Calculated properties

We ran r²SCAN on HSE06 geometries on Sr incorporated on the Hf sublattice adjacent to a Cu interstitial (Sr$_\text{Hf}$–Cu$_\text{i}$) in monoclinic HfO$_{2}$ (No. 14) (charge +2, spin 1/2, about C1 symmetry, nucleus: Hf with 7 O at 2.02 to 2.29 Å, 3.93 Å from the atom with the most spin) and found that its atomic spin population (Voronoi partitioning) is 0.005 electrons.
When a C atom (in a molecule with no bond to the surface; bonded to 2 H, N and C; one of 4 alike) of intact adsorbed Hf(NEtMe)4 on amorphous SiO2 with 4.1 Si-CH3 per nm² (coverage 0.69 per nm²) is calculated with r²SCAN ΔSCF on r²SCAN+rVV10 geometries (remark: not checked against measurements; one small patch, and a learned potential made the glass), the initial-state core-level binding-energy shift of C 1s relative to C bonded to 2 H, N and C in TEMAH gas is -0.09 eV.
When Cl trapped at a vacancy of Ta in Ta2C (P-3m1) (Cl next to 3 Ta and 3 C, including the vacancy's formation, Cl taken from HCl with release of H2, removed Ta referred to the pure element) is calculated with RPBE on rescaled r²SCAN geometries (remark: not checked against measurements), the solution energy without ZPE correction is 5.14 eV and the E$_{sol}$ incl. r2SCAN ZPE is 5.15 eV.
We ran rev-vdW-DF2 on the reaction BH3* + I* → BH2* + HI* on Mo(321) precovered with 6.3 I per nm² (1.11 nm² cell) (remark: this method missed its lab check on clean surfaces' barriers; an adsorbed state may be short-lived; the barrier may be too high, as the path starts above the reactants' lowest state; the layer rearranges into a higher form than its reference, and a lower one may exist) and found that its transition-state energy relative to the separately adsorbed products is 0.92 eV.
When Ga incorporated on the Mg sublattice adjacent to N incorporated on the O sublattice (Ga$_\text{Mg}$–N$_\text{O}$) in rock salt MgO (charge +1, spin 1/2, about C2v symmetry, nucleus: O with 6 Mg at 2.08 to 2.12 Å, 3.01 Å from the atom with the most spin, mean of 2 alike) is calculated with r²SCAN on HSE06 geometries, the eQV_zz/h at the ¹⁷O nucleus is 0.39 MHz and the atomic spin population (Voronoi partitioning) is -0.002 electrons.
When gaseous Al(O2CH) (name: (formato)aluminium) is calculated with binary-encounter-Bethe (BEB) theory on G0W0 levels//ωB97X-D3(BJ) (remark: not checked against measurements), the Maxwellian electron-impact ionization rate coefficient at T$_{e}$ = 2 eV is 4.3e-16 m³/s, the Maxwellian electron-impact ionization rate coefficient at T$_{e}$ = 3 eV is 2.6e-15 m³/s, the Maxwellian electron-impact ionization rate coefficient at T$_{e}$ = 5 eV is 1.4e-14 m³/s and the Maxwellian electron-impact ionization rate coefficient at T$_{e}$ = 10 eV is 6.2e-14 m³/s.
When Mg-doped tetragonal (P42/nmc) Hf$_{0.5}$Zr$_{0.5}$O$_{2}$ with Mg on 6.25% of cation sites and compensating vacancies on 3.12% of O sites (epitaxial constraint: polar phase (001), biaxial strain +2%, orientation of lowest energy for this phase, 1 SQS, Hf$_{15}$Zr$_{15}$Mg$_{2}$O$_{62}$) is calculated with HSE06 on r²SCAN+rVV10 geometries (remark: the same calculation in r2SCAN+rVV10 missed its lab check; the tetragonal cell is distorted, and is tetragonal only on average), the energy relative to the polar o-phase (Pca2_1) film is 15.3 meV per formula unit.
We ran r²SCAN on HSE06 geometries on In on Ga's site next to a vacancy of O in β-Ga2O3 (C2/m) (charge +1, spin 1/2, on the Ga site with 4 O at a mean 1.84 Å and the O site with 3 Ga at a mean 1.91 Å, about Cs symmetry, nucleus: Ga with 5 O at 1.90 to 2.03 Å, 3.31 Å from the atom with the most spin, mean of 2 alike) (remark: this charge is never the stable one; the isotropic part lacks core polarization; in a test radical the isotropic part was over 25% off the all-electron value) and found that its isotropic hyperfine parameter a(⁶⁹Ga) is 56.2 MHz and its ⁶⁹Ga anisotropic hyperfine parameter b (A∥ = a + 2b) is 7.70 MHz.
When the F-43m CdTe host with arsenic incorporated at 1.56% of the tellurium lattice positions (2.3×10²⁰ cm⁻³) (periodic dopant array, charge state q = 0, cell fixed to the undoped r2SCAN+rVV10 lattice, no SOC) is calculated with LAK on r²SCAN geometries (remark: not checked against measurements), the change in energy with doping of the lowest level arising from valence band edge splitting is -0.250 eV, the Bloch spectral weight of the lowest level of the split VBM is 9 %, the dopant-induced energy shift of the second-lowest-lying state split from the valence-band edge is 0.055 eV and the SW of the 2nd-lowest VBM sublevel is 91 %.
When the third intermediate in the aqueous cleavage of the Si-O bond of SiF-O at a corner of the prism Si6O9, on the edge between its two triangles, whose other corners bear H (a cluster model of SiO2) by H3PO4 (3 further explicit waters, etchant at 1 mol/L, associative path; at this point: adduct) is calculated with B3LYP-D4/C-PCM, the r(Si–O_leaving) is 1.884 Å.
We ran PBEsol on rescaled r²SCAN geometries on Br trapped at a vacancy of Al in OsAl (Pm-3m) (Br next to 8 Os and 6 Al, including the vacancy's formation, Br taken from Br2 gas, removed Al referred to the pure element) (remark: not checked against measurements) and found that its solution energy without ZPE correction is 4.62 eV and its E$_{sol}$ incl. r2SCAN ZPE is 4.64 eV.
We ran r2SCAN meta-GGA on an In atom (neighbours O at 2.03, 2.16, 2.17, 2.18, 2.25 and 2.36 Å; nearest metal In at 3.15 Å; 5.31 Å from the defect) at an O vacancy with one H 4.0 Å away (charge 0; as H on metal; the missing O was bonded to 4 Zn; the metals nearest to the vacant site are Zn at 1.7 Å, Zn at 1.9 Å, Zn at 2.0 Å, In at 2.5 Å and Zn at 3.2 Å) in a-InGaZnO (In:Ga:Zn = 5:1:6) (remark: not checked against measurements; a learned potential made the glass; it may ionize in a larger cell; this method's Ga and In couplings were 30 to 70% too small in two measured radicals; the isotropic part lacks core polarization; this form is never the stable one in HSE06) and found that its ¹¹⁵In isotropic hyperfine coupling constant is 102 MHz, its smallest-magnitude eigenvalue of the In-115 hyperfine matrix is 100 MHz, its intermediate-magnitude principal value of the ¹¹⁵In hyperfine tensor is 100 MHz and its ¹¹⁵In HFCC (largest-magnitude principal component) is 106 MHz.
We ran r2SCAN meta-GGA on cubic AlNi (No. 221) ([210] tensile deformation with full transverse and shear relaxation) and found that its deformation energy ΔE at 1% strain in tension is 0.6 meV per atom, its deformation energy ΔE at 2.5% strain in tension is 3.4 meV per atom, its deformation energy ΔE at 5% strain in tension is 12.4 meV per atom, its deformation energy ΔE at 7.5% strain in tension is 25.7 meV per atom, its deformation energy ΔE at 10% strain in tension is 41.9 meV per atom and its deformation energy ΔE at 12.5% strain in tension is 60.3 meV per atom.
When Zn$_{2}$SnO$_{4}$ (P$_{4122}$):In_Zn 6.25%, 1.5×10²¹ cm⁻³ (uncharged dopants in a regular array, each next to 6 oxygen atoms, r2SCAN lattice as before doping, point symmetry 2 at the dopant, SOC ignored) is calculated with r2SCAN meta-GGA (remark: not checked against measurements; another form is close in energy, and other methods may prefer it), the penetration of the Fermi level into the rigid conduction band of the undoped host filled with as many electrons is 1.380 eV and the density of states at E$_{F}$ with the host bands unperturbed and E$_{F}$ shifted to give the same electron concentration is 2.2e+21 per eV per cm³.
We ran r2SCAN meta-GGA on Be incorporated on the In sublattice adjacent to O incorporated on the P sublattice (Be$_\text{In}$–O$_\text{P}$) in cubic InP (No. 216) (charge +2, Cs symmetry, atom: the defect's O, with 1 Be and 1 P as neighbours) and found that its highest single-atom vibrational wavenumber with all other atoms frozen is 845 1/cm, its second-highest vibrational wavenumber from the single-atom partial Hessian (all other atoms frozen) is 364 1/cm and its Einstein wavenumber along the softest principal axis (all other atoms fixed) is 190 1/cm.
When the fragmentation of adsorbed SiH$_{2}$I$_{2}$ into adsorbed SiHI$_{2}$ and one hydrogen adatom on the Si-terminated (112) face of tetragonal WSi$_{2}$ with silicon predeposited at an areal density of 14.5 atoms/nm² (1.24 nm² surface supercell) is calculated with rev-vdW-DF2 (remark: not checked against measurements; the surface itself rearranges; the layer rearranges into a lower form than its reference; an adsorbed state may be short-lived; the search may have missed a lower arrangement of the layer), the reaction energy at infinite separation of the adsorbed species is -1.26 eV.